Calculated properties

- a regular Si-Si bond with added OH near the interface of nitrided SiO2 on Si(001), 1.2 Å into the Si from interface 1: TASK (remark: one site in one model; a lower structure may be missing; the same calculation in HSE06 missed its lab check) ε(+1/-1) − E_VBM, Si 0.89 eV
- Si4O5N2 on (001)-oriented Si, Si dangling bond (backed by three Si, a centre of the Pb family) with added O near the interface, 0.9 Å deep in Si, measured from interface 1: r²SCAN (remark: one site in one model; one charge is only metastable; a lower structure may be missing; the passivant also bonds to other atoms; its rebonding leaves an atom further out short of a bond; the same calculation in HSE06 missed its lab check) ε(+1/0) − E_VBM, Si -0.06 eV, ε(0/-1) − E_VBM, Si 0.78 eV